{"formula": "hydroxylated monoclinic HfO2(001), with 7.6 bridging OH per nm²", "case": "C atom (in C11H24N3Zr; bonded to 3 H and N; one of 5 alike) of reacted ZrCp(NMe2)3 (turned into C11H24N3Zr (with H from the slab, on Hf and O)), coverage 0.95 per nm²", "xc": "HSE06 ΔSCF on r2SCAN+rVV10 geometries", "remark": "its lab check passed, but had no case like this; other products may be lower", "EB(C 1s) (adsorbate-free surface E_vac = 0, calibrated to one experimental line) [eV]": 290.79}